Calculated properties

With optB88-vdW//rev-vdW-DF2, we obtain for Al(N(CH3)2) adsorbed on Al/Rh-terminated RhAl(110) precovered with 5.9 P per nm² (1.01 nm² cell) (remark: the same calculation in rev-vdW-DF2 missed its lab check on clean surfaces; the surface itself rearranges) a ΔE_form (ref. Al(s), CH4(g), NH3(g), H2(g)) of -0.73 eV and a coverage-induced change in adsorption energy from the clean surface (positive if weaker) of -0.53 eV.

With r2SCAN+rVV10//rev-vdW-DF2, we obtain for CH3CHI adsorbed on Ir(111) with an I precoverage of 4.8 nm⁻² (1.03 nm² cell) (remark: the same calculation in rev-vdW-DF2 missed its lab check on clean surfaces; an adsorbed state may be short-lived) an energy of formation from CH4(g), HI(g) and H2(g) of 1.34 eV.